{"formula": "CdPb3SeTe3", "sg": "#8", "case": "at a pressure of 4 GPa", "xc": "r²SCAN", "cell volume per atom [Å^3/atom]": 29.5}
{"formula": "SnZrSr2O6", "sg": "#25", "xc": "HISS", "average electron effective mass [m0]": 0.38}